DFT results

tetragonal LaOF(001) on hexagonal Ti(10$\bar{1}$0) / r2SCAN+rVV10 (remark: this method missed its lab check) / film's static dielectric constant along the surface normal 10.7
hexagonal SrAg$_5$(0001) on monoclinic Hf$_2$Te(100) / r2SCAN+rVV10 / separation work 1.65 J m-2 / shortest distance across the interface 2.78 Å / contact potential V$_c$ 0.08 eV